First-principles data

Within r2SCAN+rVV10, MoSn7Cd8Cu16Te24Se7F (space group Cm) (remark: the magnetic order is undecided) is found to have a maximum atomic magnetic moment μ_max of 1.48 Bohr magnetons, a magnetic polarization J of 0.02 T and a ferromagnetic stabilization energy relative to the lowest competing magnetic order of 0.0 meV per magnetic atom.
Experimentally, InNb2C (P63/mmc) has a density of 8.3 g/cm³. InNb2C (space group R-3m) was studied in DFT (PBEsol), where its density equals 8.13 g/cc, its energy relative to competing phases equals 63 meV/atom and its DOS(EF) equals 0.46 per eV per atom.